{"compound": "MgFe₂O₄", "space_group": "Cmcm, No. 63", "method": "r²SCAN+U", "iron 3d occupation number per atom": 5.7, "Fe 3d-band center vs. VBM (occupied states) [eV]": -5.79, "oxygen 2p occupation number per atom": 5.3, "O 2p-band center vs. VBM (occupied states) [eV]": -2.91}
{"compound": "CsNa₂SbBr₆", "space_group": "R3, No. 146", "method": "r²SCAN+rVV10", "cesium 5p occupation number per atom": 6.0, "Cs 5p-band center vs. VBM (occupied states) [eV]": -6.99, "antimony 5s occupation number per atom": 2.0, "Sb 5s-band center vs. VBM (occupied states) [eV]": -7.37, "antimony 5p occupation number per atom": 2.1, "bromine 4p occupation number per atom": 5.5}
{"compound": "Nb₂VRu", "space_group": "P4/mmm, No. 123", "method": "DFT-r2SCAN", "niobium 4d occupation number per atom": 4.2, "occupied Nb 4d band centre relative to E_F [eV]": -2.47, "vanadium 3d occupation number per atom": 3.9, "occupied V 3d band centre relative to E_F [eV]": -1.37, "ruthenium 4d occupation number per atom": 7.2, "occupied Ru 4d band centre relative to E_F [eV]": -3.23}
{"compound": "La₄Ni₅Cu₂", "space_group": "P2/m, No. 10", "method": "DFT-r2SCAN", "lanthanum 5d occupation number per atom": 2.4, "occupied La 5d band centre relative to E_F [eV]": -2.39, "lanthanum 4f occupation number per atom": 0.2, "occupied La 4f band centre relative to E_F [eV]": -1.73, "nickel 3d occupation number per atom": 8.9, "occupied Ni 3d band centre relative to E_F [eV]": -1.85}
{"compound": "AgIn", "space_group": "Pmmn", "method": "DFT-r2SCAN", "silver 4d occupation number per atom": 9.8, "occupied Ag 4d band centre relative to E_F [eV]": -5.19, "indium 5s occupation number per atom": 1.3, "occupied In 5s band centre relative to E_F [eV]": -5.42, "indium 5p occupation number per atom": 2.2, "occupied In 5p band centre relative to E_F [eV]": -3.71}
{"compound": "Y₂CoAs", "space_group": "Amm2, No. 38", "method": "DFT-r2SCAN", "arsenic 4p occupation number per atom": 4.0, "occupied As 4p band centre relative to E_F [eV]": -3.51}
{"compound": "Ti₄Ir₅Ga", "space_group": "P4/mmm, No. 123", "method": "DFT-r2SCAN", "titanium 3d occupation number per atom": 2.8, "occupied Ti 3d band centre relative to E_F [eV]": -2.88, "iridium 5d occupation number per atom": 8.0, "occupied Ir 5d band centre relative to E_F [eV]": -3.56, "gallium 4s occupation number per atom": 1.0, "occupied Ga 4s band centre relative to E_F [eV]": -8.27}
{"compound": "Cs7Au4F", "space_group": "C2/m", "method": "DFT-r2SCAN", "cesium 5p occupation number per atom": 6.0, "occupied Cs 5p band centre relative to E_F [eV]": -10.76, "gold 5d occupation number per atom": 9.9, "occupied Au 5d band centre relative to E_F [eV]": -4.25, "fluorine 2p occupation number per atom": 5.9, "occupied F 2p band centre relative to E_F [eV]": -5.01}
{"compound": "CaPtN", "space_group": "P4₂/mmc, No. 131", "method": "DFT-r2SCAN", "platinum 5d occupation number per atom": 8.6, "occupied Pt 5d band centre relative to E_F [eV]": -3.96, "nitrogen 2p occupation number per atom": 4.4, "occupied N 2p band centre relative to E_F [eV]": -4.99}
{"compound": "Ca4AlTi3Si4O19F", "space_group": "P-1", "method": "DFT-r2SCAN", "aluminum 3p occupation number per atom": 0.6, "Al 3p-band center vs. VBM (occupied states) [eV]": -4.80, "titanium 3d occupation number per atom": 1.9, "Ti 3d-band center vs. VBM (occupied states) [eV]": -3.02, "silicon 3p occupation number per atom": 0.9, "Si 3p-band center vs. VBM (occupied states) [eV]": -3.96}
{"compound": "C₁₈H₁₂O₁₄Yb₂", "space_group": "P1̄, No. 2", "method": "r²SCAN+rVV10", "ytterbium 5d occupation number per atom": 1.2, "Yb 5d-band center vs. VBM (occupied states) [eV]": -4.34, "ytterbium 4f occupation number per atom": 13, "Yb 4f-band center vs. VBM (occupied states) [eV]": -1.49, "hydrogen 1s occupation number per atom": 0.6, "H 1s-band center vs. VBM (occupied states) [eV]": -5.62}
{"compound": "Nb₂VSe₂S₄", "space_group": "P3m1, No. 156", "method": "r²SCAN+rVV10", "niobium 4d occupation number per atom": 4.0, "vanadium 3d occupation number per atom": 3.8, "occupied V 3d band centre relative to E_F [eV]": -2.02, "selenium 4p occupation number per atom": 4.4, "occupied Se 4p band centre relative to E_F [eV]": -2.84, "sulfur 3p occupation number per atom": 4.4}
{"compound": "Nb₁₂MoSn₃", "space_group": "Pmmm, No. 47", "method": "DFT-r2SCAN", "niobium 4d occupation number per atom": 4.3, "occupied Nb 4d band centre relative to E_F [eV]": -1.88, "molybdenum 4d occupation number per atom": 5.2, "occupied Mo 4d band centre relative to E_F [eV]": -2.00, "tin 5s occupation number per atom": 1.2, "occupied Sn 5s band centre relative to E_F [eV]": -8.43}
{"compound": "Ti6CoNi2", "space_group": "Amm2", "method": "DFT-r2SCAN", "titanium 3d occupation number per atom": 2.9, "occupied Ti 3d band centre relative to E_F [eV]": -1.80, "cobalt 3d occupation number per atom": 7.9, "occupied Co 3d band centre relative to E_F [eV]": -2.26, "nickel 3d occupation number per atom": 8.7, "occupied Ni 3d band centre relative to E_F [eV]": -2.88}
{"compound": "CsZr₂(PO₄)₃", "space_group": "R3̄c, No. 167", "method": "DFT-r2SCAN", "oxygen 2p occupation number per atom": 5.0, "O 2p-band center vs. VBM (occupied states) [eV]": -2.55}
{"compound": "Bi₂CoFeO₆", "space_group": "P4mm, No. 99", "method": "r²SCAN+U", "bismuth 6s occupation number per atom": 1.8, "Bi 6s-band center vs. VBM (occupied states) [eV]": -8.66, "bismuth 6p occupation number per atom": 1.3, "Bi 6p-band center vs. VBM (occupied states) [eV]": -3.73, "cobalt 3d occupation number per atom": 6.9, "Co 3d-band center vs. VBM (occupied states) [eV]": -4.33}